{"compound": "orthorhombic boron nitride", "space_group": "Fmm2", "system": "atomically thin sheet, 2 layers thick", "method": "HSE06@PBE", "ionisation energy [eV]": 6.5}
{"compound": "monoclinic GaYAlN₃", "space_group": "C2/m", "method": "optB88-vdW", "cell volume per atom [Å^3/atom]": 11}
{"compound": "tetragonal RbCuO", "space_group": "I4/mmm", "system": "Ag_Cu, substituted fraction x = 1/12", "method": "GGA-PBE", "remark": "doubtful: it includes the strain energy of another functional's geometry", "substitution energy E_sub [eV]": 0.6}
{"compound": "tetragonal Sr₂HfZrO₆", "space_group": "P4/mbm", "method": "MACE-MPA-0+D3(BJ) (machine-learned potential)", "cell volume per atom [Å^3/atom]": 14}
{"compound": "monoclinic ScGaAl₂N₄", "space_group": "Pm", "system": "V_N[0] (next to 1 Al, 1 Ga and 2 Sc), 32-atom host supercell, chemical potentials taken from the elemental phases", "method": "GGA-PBEsol", "energy of formation [eV]": 3.6}
{"compound": "orthorhombic Co₃Fe₂Pt", "space_group": "Pmm2", "method": "PW91", "net magnetization [Bohr magnetons per atom]": 1.8}
{"compound": "cubic silver oxide (111)", "system": "8.1 Å thick", "method": "r²SCAN", "CBM depth below vacuum [eV]": 4.4}
{"compound": "cubic Si₄GeC₃", "space_group": "P4̄3m", "system": "Geᵢ[0], 32-atom host supercell, chemical potentials taken from the elemental phases", "method": "GGA-PBEsol", "energy of formation [eV]": 3.0}
{"compound": "Cs6O2ICl", "space_group": "P-6m2", "system": "(11-20) surface, 16.2 Å film", "method": "SCAN", "CBM depth below vacuum [eV]": 0.7}
{"compound": "hexagonal Pd₂SeTe (112̄0)", "space_group": "P6̄m2", "system": "4.1 Å thick", "method": "GGA-PBE", "work function φ [eV]": 4.5}
{"compound": "orthorhombic TiGeO₄", "space_group": "Cmmm", "system": "In_Ge, substituted fraction x = 1/4", "method": "SevenNet-0+D3(BJ) (machine-learned potential)", "substitution energy E_sub [eV]": 2.0}
{"compound": "parascandolaite (potassium magnesium fluoride)", "method": "GGA-PBE", "remark": "doubtful", "hole effective mass (harmonic mean over directions) [mₑ]": 2.525}
{"compound": "Li6VBr2Cl6", "space_group": "Fm-3m", "method": "DFT-LDA", "cell volume per atom [Å^3/atom]": 17}
{"compound": "trigonal PbSiGe₂", "space_group": "P3m1", "system": "Si_Ge[0] (next to 3 Ge and 1 Pb), simulation box of 32 atoms", "method": "GGA-PBE", "remark": "doubtful", "DOS near EF (about ±0.4 eV) [states/eV per atom]": 0.121}
{"compound": "rhombohedral La₃YZr₄O₁₄", "space_group": "R3̄m", "method": "SevenNet-0+D3(BJ) (machine-learned potential)", "Voigt–Reuss–Hill shear modulus [GPa]": 77.46, "isotropic Young's modulus in the Voigt–Reuss–Hill (VRH) scheme [GPa]": 200.4, "highest Γ-point phonon frequency of the simulation cell [cm^-1]": 731.6, "νH": 0.293, "longitudinal sound speed in the polycrystalline material [km/s]": 6.737, "vt (polycrystal) [km/s]": 3.643}
{"compound": "YRh2Si2", "space_group": "I4/mmm", "system": "Co substituting for Rh, 1 in 10", "method": "r²SCAN", "lattice parameter along the a axis [Å]": 4.026, "lattice parameter c [Å]": 9.927, "⟨dNN⟩ (dopant site, 4-fold coordination) [Å]": 2.316, "atomic volume change ΔΩ/Ω0 [%]": -1.036}
{"compound": "Pt2Mo-type VNi2", "space_group": "Immm", "system": "(110) surface, 4.1 Å film", "method": "GGA-PBEsol", "work function φ [eV]": 4.8}
{"compound": "monoclinic HfTaSe₃Te", "space_group": "Pm", "method": "r²SCAN", "DOS near EF (about ±0.4 eV) [states/eV per atom]": 0.399}
{"compound": "cubic YSn₃ (111)", "space_group": "Pm3̄m", "system": "5.3 Å thick", "method": "RPBE", "remark": "doubtful", "DOS near EF (about ±0.2 eV) [states/eV per atom]": 0.503}
{"compound": "tetragonal Ru2Si3", "space_group": "P-4c2", "method": "GGA-PBEsol", "lattice parameter along the a axis [Å]": 5.550, "lattice parameter c [Å]": 8.848, "experimental value": "a = 5.52 Å (tetragonal)"}
{"compound": "trigonal Cd₃S₂Se", "space_group": "P3m1", "system": "V_S[0] (site 4 of 4), simulation box of 36 atoms", "method": "GGA-PBE", "mean radial shift ⟨Δr⟩ of the defect's first neighbours (negative if inward) [Å]": -0.147, "largest displacement of a host atom [Å]": 0.768}
{"compound": "tetragonal AlScGaN₃", "space_group": "I4mm", "system": "Zn_Ga, substituted fraction x = 1/5", "method": "GGA-PBEsol", "calculated largest spacing between adjacent energy levels near the Fermi level [eV]": 0.743, "calculated HOMO-LUMO gap [eV]": 0.000}
{"compound": "orthorhombic In₆PAs₃Sb₂", "space_group": "Pmm2", "system": "V_Sb[0] (site 2 of 2), 24-atom host supercell, chemical potentials taken from the elemental phases", "method": "DFT-LDA", "energy of formation [eV]": 2.0}
{"compound": "ScNbO4", "space_group": "Pmn21", "system": "(100) surface, 5.1 Å film", "method": "GGA-PBEsol", "average nearest-neighbor distance ⟨dNN⟩ [Å]": 1.912, "film thickness measured between the outermost atomic centers [Å]": 5.709, "min. internuclear distance [Å]": 1.726}